Simulation summary

compound	space group	case	method	remark	result
La2PtCuN	P4/mmm, #123	-	r2SCAN meta-GGA	-	ΔE_f -0.94 eV atom⁻¹
Pd5Cu	P4/mmm	-	MACE-MPA-0 (machine-learned potential)	-	ΔE_f -0.05 eV atom⁻¹
CaMgAu2	P4/mmm, #123	applied [100]–[001] shear of +1.2%	vdW-DF	-	N(E) within ~0.2 eV of E_F 0.412 states/eV per atom; mean magnitude of the group velocity on the Fermi surface 8.144 10⁵ m/s; elastic strain energy 0.273 meV atom⁻¹; shearing stress (τ) 0.347 GPa
Pb3CdSn2Te6	Amm2, #38	-	r2SCAN meta-GGA	-	N(E) within ~0.4 eV of E_F 0.101 states/eV per atom
GaAlP2	P2/m, #10	-	PBEsol+D4	-	ΔE_f -0.25 eV atom⁻¹
ε-InSe	-	+1.2% (0001) biaxial strain	r2SCAN+D3(BJ)	-	elastic strain energy 2.148 meV atom⁻¹; average in-plane stress (tensile positive) 0.973 GPa
Hg2CuTi-type Ti2CoSi	-	-	DFT (PBEsol)	-	N(E) within ~0.2 eV of E_F 0.373 states/eV per atom; mean magnitude of the group velocity on the Fermi surface 1.327 10⁵ m/s; electron spin polarization in an energy window around E_F 26.36 %; max. atomic spin moment m_s 1.388 Bohr magnetons
Cs2Na2SeTe	P4mm	-	r2SCAN0	-	computed electronic band gap 3.83 eV
WTi2VC4	R3m	-	DFT (PBEsol)	-	computed electronic band gap 0.00 eV
ZrWGe2Si2	P4mm, #99	-	rev-vdW-DF2	-	computed electronic band gap 0.00 eV
MgZn2Se3	P31m, #157	-	r2SCAN meta-GGA	-	electron effective mass 0.15 m_0
ScAlN2	P4/nmm	-	PET-OMAD-S (machine-learned potential)	-	ΔE_f -1.65 eV atom⁻¹
LiY2AuO2Te2	P-4m2, #115	-	DFT-LDA	-	lowest zone-center optical phonon frequency (negative if imaginary) 40.86 cm^-1
Mn2CoSn	F-43m, #216	-1% (111) biaxial strain	DFT (PBEsol)	doubtful	volume per atom 12.8 Å3/atom
Cd5S3Se2	I-4m2, #119	-1% axial strain in the [001] direction	HSE06 hybrid DFT	-	lowest zone-center optical phonon frequency (negative if imaginary) 39.04 cm^-1
VW3CN3	P3m1, #156	-	DFT (PBEsol)	-	lowest zone-center optical phonon frequency (negative if imaginary) 92.70 cm^-1; ρ_ab (phonon-limited, 300 K) 39.75 μΩ-cm; 300 K lattice-scattering resistivity along c 34.31 μΩ-cm; electron-phonon coupling strength λ 0.938; average distance an electron travels between collisions at 300 K 3.298 nm